Calculated properties

a-SiO2 with a surface OH coverage of 4.1 per nm², reaction Mo(CO)6 → Mo(CO)5* + CO at a full inhibitor layer of acetic acid (bound by AcOH + OH* → C2H3O2* + H2O; 3.4 per nm²), 10 Pa gas pressure, 1.45 nm² cell by transition-state theory on HSE06-D3(BJ)//r2SCAN+rVV10 (remark: not checked against measurements; one patch of a glass that a learned potential made; the slab has a lower form; with estimated vibrations) → log10 of the rate constant from the adsorbed state in s⁻¹ at 250 °C -1.9
amorphous multicomponent oxide with In, Ga and Zn cations in a mole ratio of 1:1:2, Ga atom (with a share of the trapped electrons; neighbours O at 1.83, 1.92 and 1.92 Å; nearest metal Zn at 2.57 Å; 4.31 Å from the defect) at interstitial H (charge -1; as a hydroxyl; nearest metals Zn at 2.4 Å, Zn at 2.5 Å, In at 2.7 Å, Zn at 2.8 Å and Zn at 3.3 Å) by HSE06 on r2SCAN geometries (remark: such values missed their lab check; a learned potential made the glass; metals trap two of the electrons, and in HSE06 such forms are almost never as stable as charge +1; includes a lasting rearrangement of the glass) → ⁷¹Ga quadrupolar coupling constant C_Q 24.2 MHz, asymmetry parameter of the nuclear quadrupole interaction 0.65
a-InGaZnO4 at a low density of 4.75 g/cm³, O atom (neighbours Ga at 1.92 Å (which has 3 O), Zn at 2.03 Å (4 O), In at 2.23 Å (5 O), In at 2.33 Å (5 O); 2.68 Å from the defect) at interstitial H (charge -1; as H on metal; nearest metals Ga at 1.6 Å, In at 2.2 Å, Zn at 3.5 Å, Zn at 3.8 Å and In at 4.0 Å) by r2SCAN meta-GGA (remark: not checked against measurements; a learned potential made the glass; usually not the lowest form at this charge; without the cell's charged background, about 0.2 eV higher per unit of positive charge; with the core hole its sign may differ) → initial-state O 1s core-level binding energy shift relative to the O average in the defect-free film 0.12 eV, initial-state O 1s core-level binding energy shift relative to the same atom in the defect-free structure -0.44 eV
amorphous multicomponent oxide with In, Ga and Zn cations in a mole ratio of 10:1:1, Zn atom (bonded to 5 O at 1.94 to 2.32 Å), quenched sample no. 1, free of defects by r2SCAN meta-GGA (remark: such values missed their lab check; a learned potential made the glass) → ⁶⁷Zn NMR quadrupolar coupling parameter C_Q -17.1 MHz, asymmetry parameter of the nuclear quadrupole interaction 0.34
hydroxylated monoclinic ZrO2(-111), with 2.3 terminal OH, 2.3 bridging OH and 2.3 H2O per nm², reaction O-H* + Hf(NEtMe)4 → O-Hf(NEtMe)3* + HNEtMe (first ligand exchange), periodic surface cell, 1.33 nm² by r2SCAN+rVV10 → difference in zero-point energy between the separated products and the separated reactants (products minus reactants) 0.00 eV
*SiHCl → *SiCl + *H on the Co/Si-terminated CoSi2(110) facet by r2SCAN+rVV10//rev-vdW-DF2 (remark: not checked against measurements) → reaction energy for separately adsorbed reactants and products -0.69 eV
amorphous multicomponent oxide with In, Ga and Zn cations in a mole ratio of 3:1:2, In atom (bonded to 6 O at 2.09 to 2.32 Å), quenched sample no. 5, free of defects by LAK on r2SCAN geometries (remark: such values missed their lab check, which had only other elements; a learned potential made the glass) → indium-115 quadrupolar coupling C_Q -266 MHz
bare RuAl(110) surface, Zr atom (bonded to 4 N, and to Al of the surface) of intact adsorbed Zr(NMe2)4, 1.00 nm⁻² coverage by RPBE ΔSCF on r2SCAN+rVV10 geometries (remark: not checked against measurements; less sure for a transition metal in a compound) → core-level Zr 3d5/2 binding-energy shift (relative to Zr bonded to 4 N in gaseous Zr(NMe2)4, after adding the adsorbate-free surface's work function) -0.54 eV
(10-10)-plane 180° domain wall of wz-GaN, IDB*, zigzag orientation, biaxial strain ε = +4% in the plane normal to [0001] by r2SCAN+rVV10 (remark: this method missed its lab check) → dilatation normal to the domain wall 5 pm
bixbyite In2O3 (Ia-3), N on O's site next to Zr on In's site, charge 0, on the In site with 6 O at 2.13 to 2.23 Å, atom: Zr with 1 N at 2.07 Å and 5 O at 2.09 to 2.24 Å, part of the defect by PBEsol ΔSCF on r2SCAN geometries (remark: such values missed their lab check, which had only other elements) → Zr 3d XPS chemical shift vs. Zr on the In site (q = +1) -0.84 eV
second intermediate in the aqueous cleavage of the Si-N bond of Si(NH2)2-NH in the ring Si(NH2)2NH(SiH2NH)2 (a cluster model of silicon nitride) by HF with H3O⁺, 3 further explicit waters, etchant at 1 mol/L, its parts already together, associative path; at this point: adduct by ωB97M-V/SMD//B3LYP-D4 → Si-N WBO (bond to leaving group) 0.66, IAO charge on the central Si atom 1.76 e, IAO charge on the leaving N -1.20 e
Ir(cyclo[C(CHCH3)CHCHCHCH])(cod) adsorbed on Ir(111), cod: 1,5-cyclooctadiene by rev-vdW-DF2 → shortest bond from adsorbate Ir to surface Ir 2.57 angstrom, shortest C–Ir bond length between adsorbate and surface 2.09 angstrom, maximum C–C bond distance in the adsorbate 1.54 angstrom, longest intra-adsorbate Ir-C bond length 2.23 angstrom
pair of bare W(110) and, as its reference, amorphous SiO2 with 4.1 OH/nm², initial uptake of tetrakis(ethylmethylamido)hafnium after the inhibitor butanal (100 Pa; a layer with a one-molecule gap in each cell wherever it stays), precursor pressure at the surface 10 Pa by transition-state theory on rev-vdW-DF2//r2SCAN+rVV10 (no better than guessing on published processes) (remark: this method missed its lab check on sticking probabilities; first steps on ideal surfaces, not a film's selectivity; one patch of a glass that a learned potential made; the slab has a lower form; this approach missed its lab check on selectivity; uptake on SiO2 may be too high; uptake on W(110) may be too high) → log10 of the uptake selectivity for W(110) over SiO2 (ratio of rates) at 150 °C -8.7, log10 of the uptake selectivity for W(110) over SiO2 (ratio of rates) at 250 °C -9.2, log10 of the uptake selectivity for W(110) over SiO2 (ratio of rates) at 350 °C -9.5
bond scission of adsorbed C2H4 that gives CH2CH* and H* on molybdenum (110) by r2SCAN+rVV10//rev-vdW-DF2 (remark: the same calculation in rev-vdW-DF2 missed its lab check) → forward activation barrier from the adsorbed reactant 0.47 eV, apparent activation barrier, referenced to the gas-phase reactant -1.57 eV
the gas-phase ion-pair formation e⁻ + Si2F6 → SiF3⁺ + SiF3⁻ + e⁻, parent molecule: hexafluorodisilane by CCSD(T)//ωB97X-D3(BJ) (remark: not checked against measurements) → thermodynamic threshold energy at 0 K 10.41 eV
single Ga-for-Si substitution in the terminating Si plane of PtSi(011), indexed with b < a < c by r2SCAN+rVV10 on rescaled rev-vdW-DF2 geometries (remark: the same calculation in rev-vdW-DF2 missed its lab check on pure metals) → substitutional incorporation energy (Ga source: gaseous GaH3 minus 3/2 H2, Si sink: crystalline Si) -1.87 eV, seg. energy (ref. like site at depth 5.1 Å, negative favors this site) 0.00 eV
Si-terminated HfSi(210) (unit cell with b < c < a) with an adsorbed layer of NO, cell cross-section 1.07 nm^2 by rev-vdW-DF2 (remark: the surface itself rearranges) → electron work function at a surface coverage of 11.2 nm⁻² 6.21 eV, average Bader charge per adsorbate at a coverage of 11.2 nm⁻² -1.33 e
hafnium-doped wurtzite GaN (12.5% of the cation sites) with 4.17% compensating cation vacancies, relaxed lattice parameters and positions (zero stress), one Ga40Hf6N48 SQS, no configurational averaging by r2SCAN+rVV10 (remark: not checked against measurements) → ε⊥^S (static, E ⊥ c) 10.07, static dielectric constant along c at fixed strain 14.98
α-Al2O3 (R-3c), interstitial H, charge 0, spin 1/2, about S6 symmetry, nucleus: O with 4 Al at 1.86 to 1.97 Å, 4.64 Å from the atom with the most spin, mean of 6 alike by DD-PBE0 on HSE06 geometries (remark: this charge is never the stable one) → ¹⁷O isotropic hyperfine coupling constant -1.38 MHz, ¹⁷O anisotropic hfi parameter (A∥ − a)/2 -0.29 MHz, ¹⁷O nuclear quadrupole coupling e²Qq/h 2.35 MHz, N↑ − N↓ in the atom's Voronoi cell 0.001 electrons
bilayer MoS2 (0° twist, halfway between AbA BcB and AbA CaC), registry given bottom first, anions in caps, symmetric dual-gate FET doping, electronic T = 300 K, frozen ions by r2SCAN+rVV10 (remark: not checked against measurements) → change in electronic free energy on switching from AbA BcB stacking at a fixed doping of 3×10¹³ holes per square centimetre 15.45 meV per unit cell, change in electronic free energy on switching from AbA BcB stacking at a fixed doping of 1×10¹³ holes per square centimetre 14.89 meV per unit cell, change in electronic free energy on switching from AbA BcB stacking at a fixed doping of 0.3×10¹³ holes per square centimetre 14.63 meV per unit cell, electronic free energy relative to AbA BcB stacking with no carriers 14.52 meV per unit cell, relative electronic free energy at an electron concentration of 0.3×10¹³ cm⁻² (AbA BcB stacking as reference) 14.53 meV per unit cell, relative electronic free energy at an electron concentration of 1×10¹³ cm⁻² (AbA BcB stacking as reference) 14.54 meV per unit cell
diamond cubic silicon, Zn at an interstitial site (Zn(i)), Δμi = 0 for all elements, relative to the elemental phases by r2SCAN with HSE06 band edges (remark: a lower state may be missing; not checked against measurements) → formation energy (EF = Eg/2) 2.42 eV, favoured charge state with the Fermi energy at the middle of the band gap 1 e
GaAl7N8 (Cm), S on N's site, an ordered alloy, on the 4b site with 4 Al neighbours at a mean 1.89 Å by HSE06 hybrid DFT (remark: a lower state may be missing; a less sure level; may be too shallow; the host's gap may be too narrow; this method missed its lab check) → (+1/0) defect level above the top of the valence band 5.17 eV, (+1/0) defect level below the bottom of the conduction band 0.06 eV
gaseous Ta(OMe)3, name: trimethoxotantalum by binary-encounter-Bethe (BEB) theory on Hartree-Fock orbitals with an ωB97M-V threshold (remark: not checked against measurements; Hartree-Fock's electronic state may differ from DFT's) → total cross section for ionization by electron impact at 50 eV 17.2 Å², total cross section for ionization by electron impact at 70 eV 18.3 Å², total cross section for ionization by electron impact at 100 eV 18.0 Å², total cross section for ionization by electron impact at 200 eV 14.6 Å², total cross section for ionization by electron impact at 500 eV 8.76 Å², total cross section for ionization by electron impact at 1000 eV 5.36 Å²
amorphous multicomponent oxide with In, Ga and Zn cations in a mole ratio of 2:1:1, Ga atom (bonded to 6 O; 3.99 Å from the defect) at an O vacancy holding one H (charge -1; as H on metal; the missing O was bonded to 3 In and 1 Zn; nearest metals Zn at 1.9 Å, In at 2.2 Å, In at 2.2 Å, In at 2.8 Å and Zn at 3.5 Å) by r2SCAN meta-GGA (remark: such values missed their lab check; a learned potential made the glass; it may ionize in a larger cell; metals trap two of the electrons, and in HSE06 such forms are almost never as stable as charge +1; the sign means little, as η is near 1) → ⁷¹Ga quadrupolar coupling constant C_Q 6.5 MHz, asymmetry parameter of the nuclear quadrupole interaction 0.98
amorphous HfO2 with 6.7 OH per nm², H2 adsorbed on a full inhibitor layer of ethanol (bound by EtOH + OH* → C2H5O* + H2O; 5.9 per nm²), 1.19 nm² cell by r2SCAN+rVV10 (remark: one patch of a glass that a learned potential made; the reference surface relaxed to a lower form) → dipole moment change per cell upon adsorption (positive end outward = positive) -0.01 e Å, ZPVE contribution to the adsorption energy 0.09 eV, adsorption entropy ΔS_ads at 250 °C and 1 bar, harmonic approximation -97 J/(mol K)
gas-phase ligand exchange Ru(EtCp)2 + Al(CH3)3 → Ru(EtCp)(CH3) + Al(EtCp)(CH3)2 by transition-state theory with Eckart tunneling on r2SCAN-D4//ωB97X-D3(BJ) (remark: not checked against measurements; in ωB97M-V at 300 °C it's limited by the products' separation, so only an upper bound) → common logarithm of the high-pressure limiting rate coefficient in cm³ molecule⁻¹ s⁻¹ at 100 °C -48.4, common logarithm of the high-pressure limiting rate coefficient in cm³ molecule⁻¹ s⁻¹ at 200 °C -39.7, common logarithm of the high-pressure limiting rate coefficient in cm³ molecule⁻¹ s⁻¹ at 300 °C -34.0, common logarithm of the high-pressure limiting rate coefficient in cm³ molecule⁻¹ s⁻¹ at 400 °C -30.4
gas-phase dissociative electron attachment e⁻ + SiH3CH2SiH2Me → SiH3CH2SiHCH3⁻ + H, parent molecule: 1,3-disilabutane by PBE0-D3(BJ)//ωB97X-D3(BJ) (remark: not checked against measurements) → thermodynamic threshold energy at 0 K 2.61 eV
clean (110) facet of W, reaction Hf(NEtMe)4 → C12H31HfN4* + H* (by C-H scission; Hf(NEtMe)4 = tetrakis(ethylmethylamido)hafnium) at a full inhibitor layer of acetic acid (bound by AcOH → C2H3O2* + ½ H2; 7.4 per nm²), less one molecule per cell,, simulation cell cross-section 1.48 nm² by optB88-vdW//r2SCAN+rVV10 (remark: not checked against measurements) → reaction energy with the products still adsorbed, referenced to the separated reactants 0.92 eV
Cu(acac)2 adsorbed on Al-terminated θ-CuAl2(001) precovered with 1.6 CH3CH(CH2)CH3 per nm², 1.83 nm² cell, acac: acetylacetonate by RPBE//rev-vdW-DF2 (remark: the same calculation in rev-vdW-DF2 missed its lab check on clean surfaces; a bond is so stretched that an adsorbate may be little more than its pieces; the layer rearranges into a lower form than its reference; a pose with a barely broken bond is lower; an adsorbed state may be short-lived; it may split as it lands) → adsorption energy E_ads (negative = bound) -1.70 eV
gas-phase dissociation Si(CH2Ph)Cl3⁻ → Si(CH2Ph)Cl2⁻ + Cl by ωB97M-V//ωB97X-D3(BJ) (remark: not checked against measurements) → fragmentation energy at 0 K 2.74 eV
Cu(111) with adsorbed CH3N(CH)CH3 by optB88-vdW//rev-vdW-DF2 (remark: the same calculation in rev-vdW-DF2 missed its lab check) → E_form (ref. CH4(g), NH3(g), H2(g)) 3.43 eV
gas-phase dissociative electron attachment e⁻ + SiCl2(SMe) → SiCl(SMe) + Cl⁻ by B2GP-PLYP-D3(BJ)//ωB97X-D3(BJ) (remark: not checked against measurements) → thermodynamic threshold energy at 0 K -0.68 eV